DFT results

Compound & Space group & System & Theory & Q$_{Bader}$(Cd), q = -1 [e] \\
\hline
BiSbTe3 & P2/m & Cd on Sb's site, an ordered alloy & r2SCAN+rVV10 & 0.64 \\